Calculated properties

formula & case & theory & remark & instantaneous slab kinetic energy (t = 45.9 fs) [eV] & instantaneous slab kinetic energy (t = 87.1 fs) [eV] & instantaneous slab kinetic energy (t = 120 fs) [eV] & instantaneous slab kinetic energy (t = 135 fs) [eV] & instantaneous slab kinetic energy (t = 165 fs) [eV] & instantaneous slab kinetic energy (t = 206.1 fs) [eV] \\
\hline
hydroxylated monoclinic HfO$_2$($\bar{1}$11), 2.3 terminal and 2.3 bridging OH groups per square nanometre, after 4.6 OH-to-fluorine exchanges per square nanometre & one impact of a neutral 25 eV Ar atom, incident along the surface normal, on a trajectory passing 1.81 Å from the O atom 0.2 Å below the top and 0.91 Å from the O atom 1.0 Å below the top, substrate at 0 K, depth measured down from the topmost host atom, negative above it & r2SCAN molecular dynamics & one trajectory, not a mean & 9.57 & 8.84 & 6.99 & 6.90 & 9.76 & 10.27 \\